Computed values

We ran r²SCAN+rVV10, from the optical spectrum on Cu8KSe8 (space group I4/mmm, No. 139) and found that its free-carrier plasma frequency ω_p is 3.46 eV.
We ran r²SCAN+rVV10 on CaCl2-type PtO2 and found that its magnetic moment per atom is 0.0 Bohr magnetons per atom.